DFT results

When a shorted capacitor of polar (Pca21) Hf0.5Zr0.5O2 (001) between Ta-ended TaN(111) electrodes (4 cation planes thick, ordered alloy, rock-salt TaN strained to fit the film, abrupt single-domain model, polarization counted from cubic fluorite) is calculated with r²SCAN+rVV10 (remark: not checked against measurements), the average out-of-plane polar off-centering of cations relative to anions in the bulk is 0.29 Å.
We ran HSE06 ΔSCF on r²SCAN geometries on an In atom (neighbours O at 2.08, 2.08, 2.14, 2.19 and 2.20 Å; nearest metal Ga at 3.23 Å) in amorphous 1:2:1 indium-gallium-zinc oxide (pristine structure from quench run 3) (remark: not checked against measurements; a learned potential made the glass) and found that its core-electron binding energy shift ΔCEBE of In 3d from the In mean in the defect-free film is 0.37 eV.
When an extra Na atom in organosilicate glass (SiCOH) with two methyl groups to three Si (charge +1, mean over cells) is calculated with r2SCAN (remark: the glass is a bond-switching model), the Bader charge on the sodium (Na) atom before migration is 0.91 e, the total magnetic moment in the initial state of migration is 0 Bohr magnetons, the distance between Na and the closest neighboring atom in the initial configuration for migration is 2.34 Å and the lattice strain energy of the amorphous network before the migration jump is 0.47 eV.
When the reaction CCHCH2CCCHC* → CHCCCH2CHC* + C* on Ir(111) is calculated with rev-vdW-DF2 (remark: this method missed its lab check), the energy barrier for the surface reaction from the adsorbed initial state is 1.43 eV.
We ran rev-vdW-DF2//r²SCAN+rVV10 on the reaction Cl(g) → Cl(surface) on Cl-covered Mo(110) at a coverage of 14.3 Cl atoms/nm², starting from the clean surface (surface area of 0.84 nm² per cell) (remark: r2SCAN+rVV10 missed its lab check; a rebuilt layer, which a real surface needn't reach) and found that its coverage-averaged reaction energy, 0 → this coverage is -3.48 eV.
When near-interfacial H_i defect in an a-Al$_2$O$_3$/a-SiO$_2$ stack (site in a-Al$_2$O$_3$ at 2.5 Å from interface no. 2, bound to 1 O in the +1 state and to 2 Al in the -1 state) is calculated with r2SCAN (remark: one site in one model; a metastable level in HSE06; its depth differs with its charge; the same calculation in HSE06 missed its lab check), the thermodynamic charge-state transition energy (+1/0) measured from the valence band top of amorphous Al$_2$O$_3$ is 4.18 eV.
We ran rev-vdW-DF2 on the dissociation of adsorbed SiF$_2$CH$_3$ into adsorbed SiFCH$_3$ and F on W(110) (remark: not checked against measurements) and found that its ΔE of reaction with adsorbates at infinite separation is 0.16 eV.
We ran ωB97M-V//ωB97X-D3(BJ) on gaseous NiO (name: nickel monoxide) (remark: the singlet is spin-contaminated, so the true gap is probably about twice this) and found that its singlet–triplet electronic energy gap (E$_S$ − E$_T$) is 0.43 eV.